Calculations on cubic Mn₆PtPd (Fm-3m, No. 225) with PET-OMat-S (machine-learned potential) yield a mean atomic volume of 12 Å³/atom.
With PET-OMat-S (machine-learned potential), we obtain for Zr4RuGa (P4/mcc) a mean atomic volume of 20 Å³/atom.
With rVV10, we obtain for trigonal HfMo₂Se₈ (P-3m1, No. 164) a mean atomic volume of 29 Å³/atom.
Calculations on tetragonal VCrFe (P4/nmm, No. 129) with PBEsol yield a mean atomic volume of 11 Å³/atom.
With PBEsol, we obtain for orthorhombic barium tungsten oxide (BaWO₄) (Cmcm, No. 63) a mean atomic volume of 14 Å³/atom.
Calculations on trigonal Zn₃Al₃Si₂TaO₁₄ (P321, No. 150) with PBEsol yield a mean atomic volume of 11 Å³/atom.
With LDA, we obtain for ZnHg2S2Se (C2) a mean atomic volume of 21 Å³/atom.
With MS2, we obtain for hexagonal La₂ScFeO₆ (P-6m2, No. 187) a mean atomic volume of 18 Å³/atom.